Calculated properties

Calculations on Nb2Mo2CN3 (space group P3m1, trigonal) (lattice fixed to that of Mo2Ru2CN3) with GGA-PBE yield an average nearest-neighbour interatomic distance of 2.191 Å and a ⟨d⟩ from the Nb site to its 3 NNs of 2.208 Å.
Calculations on a sheet of HgSbSeS2 (+0.8% biaxial strain in its plane) with GGA-PBEsol yield an average nearest-neighbour interatomic distance of 2.415 Å, a thickness t measured between outermost atomic centres of 5.271 Å, a minimum distance from S to its nearest neighbors of 2.363 Å and a maximum distance from S to its first-shell neighbors of 2.695 Å.
With GGA-PBEsol, we obtain for SrPt5 (space group P6/mmm) (on the lattice of CaPt5) an average nearest-neighbour interatomic distance of 2.731 Å and a ⟨d⟩ from the Sr site to its 18 NNs of 3.318 Å.
With GGA-PBE, we obtain for AlLaO3 (space group Pm-3m, cubic) (lattice fixed to that of LaMnO3) an average nearest-neighbour interatomic distance of 2.118 Å and a ⟨d⟩ from the Al site to its 6 NNs of 1.956 Å.